First-principles data

Zn2CdMgS4 (space group #121), uniaxial strain ε = -1.5% along [110] / DFT (r2SCAN) / static relative permittivity: 8
InAl4GaN6 (space group Cm) / r2SCAN+D3(BJ) / static relative permittivity: 9